Calculated properties

- Al5O12Y3 garnet, Re on the Y site: DD-RSH-CAM lowest stable charge -2 e
- amorphous In-Ga mixed oxide with a molar In-to-Ga ratio of 1:1, H atom (neighbours Ga at 1.60 Å (which has 2 O), In at 2.02 Å (5 O); nearest O at 2.36 and 2.43 Å) at an O vacancy with one H 2.4 Å away (charge -1; as H on metal; the missing O was bonded to 1 In and 2 Ga; the metals nearest to the vacant site are Ga at 1.3 Å, In at 1.9 Å, Ga at 2.2 Å, Ga at 3.6 Å and In at 3.6 Å): r²SCAN (remark: such values missed their lab check, which had only other elements; a learned potential made the glass; metals trap two of the electrons, and in HSE06 such forms are almost never as stable as charge +1) quadrupole coupling C_Q of ²H 0.092 MHz, field-gradient asymmetry η 0.04
- a-InGaZnO (In:Ga:Zn = 1:4:1), O atom (bonded to 1 In, 1 Ga and 1 Zn; 3.74 Å from the defect) at an O vacancy holding one H (charge +1; as H on metal; the missing O was bonded to 3 Ga; nearest metals Ga at 1.7 Å, Ga at 1.9 Å, Ga at 2.4 Å, Ga at 3.6 Å and Ga at 3.8 Å): LAK on r²SCAN geometries (remark: such values missed their lab check; a learned potential made the glass) quadrupole coupling C_Q of ¹⁷O -4.01 MHz
- Si(100)-(2×1), with one H on each dimer atom, Sb atom (in C4H10O2Sb; bonded to 2 O, and to Si of the surface) of the adsorbed product of the step Si-H* + Sb(OEt)3 → Si-Sb(OEt)2* + EtOH, coverage 0.85 per nm²: HSE06 ΔSCF on r²SCAN+rVV10 geometries (remark: not checked against measurements; the product may have lower forms; less sure, as electrons probably drifted into a level that the hole pulls down) core-level Sb 3d5/2 binding-energy shift (relative to Sb bonded to 3 O in gaseous Sb(OEt)3) -2.08 eV
- the aqueous equilibrium [Hf(OH)2(H2O)6]²⁺ + C2H6O2 ⇌ [Hf(C2H5O2)(OH)(H2O)6]²⁺ + H2O, ligand, in any protonation state: ethylene glycol: ωB97M-V/SMD//B3LYP-D4 with no outer waters (remark: not checked against measurements, and ωB97M-V/SMD's mean absolute error on binding constants is 9.3 log units) log10 of the equilibrium constant at 25 °C 0.2, standard Gibbs energy of reaction at 25 °C -1.1 kJ/mol
- interstitial O near the interface of amorphous SiO2 on amorphous InGaZnO4 (model 2), 1.1 Å inward from interface 2 in amorphous SiO2, bonded to 1 In + 1 O at q = +1 and to 3 In at q = -2, Fermi level at a-InGaZnO4 VBM, chemical potentials from O2 molecules: HSE06 (remark: one site in one model; the defect moves or rebonds away from this site; not checked against measurements) formation energy (charge 0) 1.41 eV
- Ge(100)-(2×1), with one Br on each dimer atom, etch step (*Ge)2GeBr2 → the surface without it + GeBr2(g) (GeBr2 leaving; once the site has reacted with 1 Br2), 1.28 nm² cell: r²SCAN+rVV10 (remark: includes the strain of a crowded layer; one ligand starts as a bridge to another atom; other bonds change too; so low a frequency is only rough) lower bound on the transition state's imaginary frequency 13 cm-1
- cubic AsB (space group F-43m), Mo on the B site, charge state q = 0, spin S = 1/2, defect density 1×10²⁰ cm⁻³: r²SCAN + T-matrix and Boltzmann transport (remark: this method missed its lab check; leaves out scattering by the defect's spin or reorientation; rough, as its electronic state depends on the k-points) mean phonon-defect scattering rate from the force-constant change alone (1.5 THz) 0.57 ns⁻¹, mean phonon-defect scattering rate from the force-constant change alone (2 THz) 1.9 ns⁻¹, mean phonon-defect scattering rate from the force-constant change alone (3 THz) 17 ns⁻¹, mean phonon-defect scattering rate from the force-constant change alone (4 THz) 150 ns⁻¹, mean phonon-defect scattering rate from the force-constant change alone (6 THz) 74 ns⁻¹, mean phonon-defect scattering rate from the force-constant change alone (8 THz) 43 ns⁻¹
- amorphous In-Zn oxide (In:Zn = 1:5), O atom (bonded to 3 Zn at 1.93 to 1.96 Å), defect-free, quenched sample 4: r²SCAN (remark: such values missed their lab check; a learned potential made the glass; the sign means little, as η is near 1) quadrupole coupling C_Q of ¹⁷O 4.28 MHz, field-gradient asymmetry η 0.92
- deprotonation of aqueous [Ru(C3H4N2)2(H2O)4]³⁺ to give [Ru(C3H4N2)2(OH)(H2O)3]²⁺ and H⁺, ligand, in any protonation state: pyrazole: LC-ωPBE-D3(BJ)/SMD//B3LYP-D4 with no outer waters and a literature proton hydration energy (remark: the same calculation in ωB97M-V/SMD missed its lab check; the method's mean absolute error on like measurements is 4.1 log units) pKa at 25 °C -4.0
- interstitial H near the HfO2–InAs(001) interface (In-terminated InAs), 0.8 Å into the amorphous HfO2 from interface 1, the upper cation-terminated (001) face of InAs against HfO2, bonded to 1 O at charge +1, bonded to 1 Hf + 1 In at charge -1: HISS (remark: one site in one model; one charge is only metastable; the same calculation in HSE06 missed its lab check) transition level above valence band of InAs (+1/-1) 1.46 eV
- (010)-oriented β-Ga2O3 with a hydroxylated surface (terminal OH: 5.8 × 10¹⁴ cm⁻², bridging OH: 5.8 × 10¹⁴ cm⁻²), O atom (in HO2; bonded to O, and to Ga of the surface; accepting an H bond from O) of the adsorbed product of the step OH* + H2O2 → OOH* + H2O, areal coverage of 0.73 per square nanometer: r²SCAN ΔSCF on r²SCAN+rVV10 geometries (remark: not checked against measurements; the product may have lower forms) initial-state part of the O 1s shift (relative to O bonded to H and O in gaseous H2O2) -0.78 eV
- amorphous InGaZnO4 with 6.9 OH/nm², band of the Ga-O stretch of OH bonded to Ga (mixed with the Sn-O stretch of O bonded to Ga, In and Sn; Ga-O stretch of O bonded to Ga, In and Sn; 2 modes per cell) at the reacting site after the step O-SnMe3* + H2O → O-SnMe2(OH)* + CH4 (earlier: SnMe4 binds at O-H and loses Me as CH4), slab model with a cell area of 1.2 nm²: PBEsol (remark: not checked against measurements; one small patch, and a learned potential made the glass; another conformer than in r2SCAN+rVV10; the product may have lower forms; rough, from few k-points) infrared intensity (per cell, summed over both in-plane directions) 120 km/mol
- 4H-CSi, P on the Si site next to Sc on the Si site, 4H polytype, charge +1, spin 1/2, on the quasi-cubic site of Si and the quasi-cubic site of Si, about C1 symmetry, nucleus: Si with 4 C at 1.86 to 1.90 Å, 1.88 Å from the atom with the most spin: HSE06 (remark: the isotropic part lacks core polarization) isotropic ²⁹Si hyperfine coupling a 26.9 MHz, axial ²⁹Si hyperfine coupling b (A∥ = a + 2b) -0.49 MHz
- hexagonal La2O3 (space group P-3m1), Si on the La site next to a native O interstitial, charge -1, at a 4-fold site of O, C1 but nearly Cs symmetry, local vibrational mode: the highest of 5, mainly a stretch of Si-O: PBEsol at r²SCAN's lattice (remark: its lab check passed, but had no case like this; the structure may be metastable in r2SCAN) harmonic wavenumber 870 cm-1
- conversion of surface-bound NH3 to surface-bound NH2 and one H adatom on Ir(211) with acac preadsorbed at an areal density of 1.6 nm⁻², 1.82 nm² cell, acac: acetylacetonate: harmonic transition-state theory on r²SCAN+rVV10//rev-vdW-DF2 (remark: the same calculation in rev-vdW-DF2 missed its lab check on clean surfaces' barriers; the layer has a lower arrangement that the search missed; counts from the reactant's rearranged layer; the search may have missed a lower arrangement of the layer; any barrier to entering the layer is left out) log10 of the reaction probability per collision from the gas (300 °C, if the layer doesn't block it) 0.0
- cubic BN (F-43m) containing 1.3×10²¹ cm⁻³ substitutional C on B sites (1.56% site fraction), periodic impurity array (q = 0), undoped r2SCAN latt. params., site sym. 3m, w/o SOC: HSE06 on r²SCAN geometries (remark: not checked against measurements; other states lie between the host-like edges) calculated change in the band gap on doping (between the host-like band edges) -0.050 eV, calculated gap between the doped cell's filled and empty bands (at the sampled k-points) 1.778 eV
- a Si dangling bond (backed by one Ge, one O and one Si) near the interface of SiO2 on Si0.5Ge0.5(001) strained to Si, 0.7 Å into the Si0.5Ge0.5 from interface 2, total charge 0, reaction: Si• + HF → Si-F + H: HSE06 (remark: one path at one site in one model; the released atom ends up bonded, not free; an end point may not be fully relaxed; the path dips below its end; not checked against measurements) energy of the final state relative to the neutral dangling bond alone and HF in the gas -0.40 eV
- baddeleyite (O2Zr), Mo on the Zr site, charge -1, spin 3/2, about C1 symmetry, nucleus: O with 2 Zr at 2.04 to 2.12 Å and 1 Mo at 2.12 Å, 2.12 Å from the atom with the most spin: HSE06 net p spin on the atom (in its PAW sphere) 0.010 electrons
- bare siloxane-terminated α-quartz SiO2(0001), reaction AlMe3 → AlMe2* + Me* (dissociative adsorption), computational cell spanning 1.44 nm^2: r²SCAN+rVV10 (remark: not checked against measurements; another bond may react more easily; may be largely strain) reaction energy (from the separated reactants to the product) 1.50 eV
- a-InGaZnO (In:Ga:Zn = 1:3:6), O atom (bonded to 1 In, 1 Ga and 1 Zn at 1.82 to 2.03 Å), quenched structure 7, no defects: HSE06 on r²SCAN geometries (remark: such values missed their lab check; a learned potential made the glass) quadrupole coupling C_Q of ¹⁷O 4.85 MHz
- IrSi (space group Pnma), Mg on the Si site, Δμ_i ≤ 0 and vacancy E_f ≥ 0 as the only bounds on the rich limits, no limits from other compounds: optB86b-vdW on r²SCAN geometries (remark: not checked against measurements) solution energy (Ir-rich, Mg from bulk Mg) 0.15 eV, solution energy (Si-rich, Mg from bulk Mg) 1.44 eV
- NbSi2 (space group P6_222), Os interstitial: r²SCAN Bader charge of Os -2.96 e, magnetic moment of Os 0 μB, relaxation volume 22.9 Å³, shortest Os-Si distance 2.23 Å, shortest Os-Nb distance 2.73 Å
- Hf (space group P63/mmc), Rh migration by the interstitial mechanism: optB86b-vdW on r²SCAN geometries (remark: not checked against measurements; activation energies built on it missed their lab check) migration barrier (along [010]) 0.16 eV, migration barrier (within the (001) plane) 0.17 eV, migration barrier (in all three dimensions) 0.16 eV
- amorphous In-Ga oxide (In:Ga = 2:1), In atom (bonded to 5 O at 2.12 to 2.21 Å), defect-free, quenched sample 6: r²SCAN (remark: such values missed their lab check, which had only other elements; a learned potential made the glass) quadrupole coupling C_Q of ¹¹⁵In 372 MHz, field-gradient asymmetry η 0.21
- F on O's site in amorphous Ga-Zn oxide (Ga:Zn = 5:1), at an O site originally bonded to Ga at 1.85 Å, Ga at 1.85 Å, Ga at 1.89 Å: HISS (remark: a learned potential made the glass; not checked against measurements; one site in one model; it settled at another place or with other bonds) Fermi level, counted upwards from the conduction band minimum, at which the ion takes two electrons and parts into a neutral O vacancy and a distant ion (charge +1) -0.44 eV
- a-InGaZnO (In:Ga:Zn = 1:1:2), Ga atom (bonded to 4 O; 2.43 Å from the defect) at an O vacancy (charge +2; the missing O was bonded to 1 Ga and 3 Zn; nearest metals Zn at 1.7 Å, Zn at 2.4 Å, Ga at 2.4 Å, Zn at 3.0 Å and Ga at 3.3 Å): HSE06 on r²SCAN geometries (remark: such values missed their lab check; a learned potential made the glass; includes a lasting rearrangement of the glass) quadrupole coupling C_Q of ⁷¹Ga 37.2 MHz
- CHCHCH* → C2H2* + CH* on Pt(111): rev-vdW-DF2 C-C distance in the transition state (breaking bond) 1.95 Å, magnitude of the transition state's imaginary frequency (rigid slab) 571 cm-1, net Bader charge on the adsorbate in the transition state -0.22 e, zero-point correction to the forward barrier -0.10 eV
- RhSi (space group Pnma), Ag migration by the vacancy mechanism, on Si's site, paired with a vacancy of Si, axes b < a < c: RPBE on r²SCAN geometries (remark: not checked against measurements; activation energies built on it missed their lab check) migration barrier (along [010]) 0.86 eV, upper bound on the migration barrier (in all three dimensions) 1.90 eV, top of the highest hop in which the guest moves (above the lowest guest-vacancy pair) 0.20 eV
- amorphous Ga-Zn mixed oxide with a molar Ga-to-Zn ratio of 1:2, O atom (bonded to 1 Ga and 2 Zn; 2.99 Å from the defect) at an O vacancy with one H 3.9 Å away (charge -1; as H on metal; the missing O was bonded to 1 Ga and 3 Zn; the metals nearest to the vacant site are Zn at 1.5 Å, Zn at 1.6 Å, Zn at 1.8 Å, Zn at 2.0 Å and Zn at 3.3 Å): LAK on r²SCAN geometries (remark: such values missed their lab check; a learned potential made the glass; metals trap two of the electrons, and in HSE06 such forms are almost never as stable as charge +1; the sign means little, as η is near 1) quadrupole coupling C_Q of ¹⁷O -3.68 MHz
- Os (space group P63/mmc), Ta on Os's site at the I2 stacking fault on (0001): PBEsol on r²SCAN geometries (remark: not checked against measurements) segregation energy (on the site nearest the fault plane, negative if bound) -0.291 eV
- C dangling bond (backed by three Si, a C adatom on the hollow site) with added H near the interface of SiO2 on the polar faces of 4H-SiC (model 3), depth 0.4 Å from interface 1 into amorphous SiO2, 4H-SiC Si face (0001): r²SCAN (remark: one site in one model; a lower structure may be missing; the same calculation in HSE06 missed its lab check) binding energy (positive if bound) relative to interstitial H 5.0 Å into the 4H-SiC (Fermi level at the VBM of 4H-SiC) 3.21 eV, binding energy (positive if bound) relative to interstitial H 5.0 Å into the 4H-SiC (Fermi level at mid-gap of 4H-SiC) 4.52 eV, binding energy (positive if bound) relative to interstitial H 5.0 Å into the 4H-SiC (Fermi level at the CBM of 4H-SiC) 2.62 eV